First-principles data

| crystal | symmetry | method | N(E) within ~0.2 eV of EF [states/eV per atom] | Voigt–Reuss–Hill shear modulus [GPa] | Young's modulus (Voigt–Reuss–Hill average) [GPa] | elastic stiffness constant C11 [GPa] | elastic stiffness constant C12 [GPa] | elastic stiffness constant C13 [GPa] |
|---|---|---|---|---|---|---|---|---|
| WSiC2 | P6_3mc | GGA-PBEsol | 0.359 | 114.5 | 295.4 | 411.6 | 154.1 | 125.2 |